crystal; theory; remark; result
lone Rh adatom on Ti-terminated TiN(111) with nothing else adsorbed; transition-state theory on r2SCAN+rVV10 with rev-vdW-DF2's prefactor; "this method missed its lab check on barriers; the program warned about an electronic state; the slab's magnetism may be an artefact"; "rate per path of hopping in the easiest direction (25 °C) 4.2e+08 s⁻¹; rate per path of hopping in the easiest direction (100 °C) 2.2e+09 s⁻¹; rate per path of hopping in the easiest direction (250 °C) 1.5e+10 s⁻¹; rate per path of hopping in the easiest direction (400 °C) 4.3e+10 s⁻¹"
single Cu adatom on the Cu_0.75W_0.25 surface alloy on Cu(111) (alloyed in the top layer only); transition-state theory on RPBE with PBEsol's prefactor; "not checked against measurements; the added element's arrangement is assumed"; "rate per path of hopping in the easiest direction (25 °C) 5e+09 s⁻¹; rate per path of hopping in the easiest direction (100 °C) 1.7e+10 s⁻¹; rate per path of hopping in the easiest direction (250 °C) 6.5e+10 s⁻¹"